[PBEsol] TmSeO3Cl (010) (space group Pnma, no. 62), 6.9 Å film: magnetic moment = 0.3 μ_B/atom
[r2SCAN+D3(BJ)] HfSn3S3Se5 (space group P3m1, no. 156), neutral Se vacancy (VSe) (site 3 of 5), 36-atom cell: calculated width of the largest electronic gap close to EF = 0.431 eV, calculated energy separation between the highest filled and lowest empty states = 0.431 eV